Calculations on the reaction of HF with SiH2(GeH3)–GeH3 (model compound for SiGe) that cleaves the Si–Ge linkage in aqueous solution (4 additional explicit water molecules, 1 M etchant, associative mechanism) with ωB97M-V/C-PCM//B3LYP-D4 (remark: this method missed its lab check; a structure keeps a stray imaginary mode) yield a ΔG(IM2) relative to isolated reactants (bond cleaved, new group on central atom, T = 25 °C) of 106.1 kJ mol⁻¹.